First-principles data

Task: estimate the r²SCAN result for rhombohedral CrMo3N4 (R-3m).
Answer: calculated electronic band gap 0.0 eV

Q: What does HSE03 give for tetragonal Al2ZnLaSi (I4mm)?
A: The calculated electronic band gap is 0.0 eV.

Q: What does DSH give for rhombohedral TiNBr (R-3m)?
A: The calculated electronic band gap is 1.9 eV.

Task: estimate the HISS result for hexagonal SnPtU (P-62m) (ε_[1-100] = +0.5%, uniaxial).
Answer: calculated electronic band gap 0.0 eV

Task: estimate the r2SCAN+SOC result for tetragonal Co4W (I4/m).
Answer: calculated electronic band gap 0.0 eV

Task: estimate the r²SCAN result for L10 RhV (under uniaxial strain of +2% in the [100] direction, other dimensions fixed).
Answer: calculated electronic band gap 0.0 eV

Q: What does HSE give for monoclinic Ta5MgO12 (C2) (remark: doubtful: a missing or small moment may come from starting with too little spin, or none)?
A: The calculated electronic band gap is 0.0 eV.

Q: What does GGA-PBEsol give for Pt4Ni3Sn (I4/mmm) (spins ferromagnetic)?
A: The calculated electronic band gap is 0.0 eV.

Q: What does HSE give for CTe2 (P42/mnm) (at 2 GPa)?
A: The calculated electronic band gap is 0.8 eV.

Q: What does r2SCANh give for rhombohedral SeS2 (R-3m)?
A: The calculated electronic band gap is 1.2 eV.

Q: What does HSE12 give for Ca2BiInS5 (Cmc21)?
A: The calculated electronic band gap is 2.7 eV.

Q: What does GW (G0W0@HSE06) give for orthorhombic Ge4SiC3 (Pmm2)?
A: The calculated electronic band gap is 0.7 eV.

Task: estimate the GGA-PBEsol result for a 2D sheet of WNbTe4 (+2% in-plane uniaxial strain perpendicular to the shortest lattice vector, other dimensions fixed).
Answer: calculated electronic band gap 0.0 eV

Task: estimate the HSE12s result for rhombohedral BiInCs2I6 (R-3).
Answer: calculated electronic band gap 1.2 eV

Task: estimate the GW (G0W0@r2SCAN) result for a 2D sheet of NbSe2Cl2 (in-plane uniaxial ε = +2%, ⊥ shortest lattice translation).
Answer: calculated electronic band gap 3.0 eV

Q: What does HSE06+D3(BJ) give for C4H6S4 (P21/c)?
A: The calculated electronic band gap is 1.9 eV.